LAK on r²SCAN geometries gives a Ga atom (bonded to 5 O; 3.34 Å from the defect) at interstitial H (charge -1; as a hydroxyl; nearest metals Ga at 2.4 Å, Ga at 2.5 Å, Ga at 2.7 Å, Ga at 2.8 Å and In at 3.2 Å) in amorphous In-Ga mixed oxide with a molar In-to-Ga ratio of 1:2 (remark: such values missed their lab check; a learned potential made the glass; it may ionize in a larger cell; metals trap two of the electrons, and in HSE06 such forms are almost never as stable as charge +1) a nuclear quadrupole coupling constant C_Q of ⁷¹Ga of -12.4 MHz.